First-principles data

| Formula | Case | Theory | Remark | Result |
|---|---|---|---|---|
| silicon–cesium neutral-atom pair in isolation | lowest-energy state found, classical scattering from the repulsive branch, as a function of c.m. collision energy | scalar-relativistic Hartree-Fock | not checked against measurements | diffusion cross section at 100 eV 4.81 Å²; diffusion cross section at 300 eV 2.68 Å²; diffusion cross section at 1000 eV 1.31 Å²; diffusion cross section at 3000 eV 0.613 Å² |
| amorphous HfO2 surface with an OH density of 6.7 nm⁻² | reaction [C4H10N]* + Hf(NMe2)4 → NMe2* + [C4H10N]Hf(NMe2)3 (Hf(NMe2)4 = tetrakis(dimethylamido)hafnium) at a full inhibitor layer of butylamine (bound by BuNH2 + OH* → C4H10N* + H2O; 4.2 per nm²), less one molecule per cell,, 1.19 nm² supercell | HSE06-D3(BJ)//r2SCAN+rVV10 | not checked against measurements; one patch of a glass that a learned potential made | ΔE, separated reactants → separated products 0.42 eV |